BLYP predicts that monoclinic ordered Mo<sub>0.5</sub>W<sub>0.5</sub>Ni<sub>2</sub>Si<sub>3</sub> (Pm) has a heat of formation of -0.24 eV per atom.